amorphous InGaZnO4, O atom (bonded to 1 Ga and 2 Zn; 3.00 Å from the defect) at interstitial H (charge -1; as a hydroxyl; nearest metals Zn at 2.3 Å, Zn at 2.5 Å, Zn at 2.6 Å, In at 2.7 Å and Ga at 3.3 Å) / r²SCAN (remark: not checked against measurements; a learned potential made the glass; it may ionize in a larger cell; metals trap two of the electrons, and in HSE06 such forms are almost never as stable as charge +1; without the cell's charged background, about 0.2 eV higher per unit of positive charge; with the core hole its sign may differ) / initial-state O 1s binding-energy shift (relative to its element's mean in the defect-free film): -0.60 eV / initial-state O 1s binding-energy shift (relative to the same atom without the defect): -0.23 eV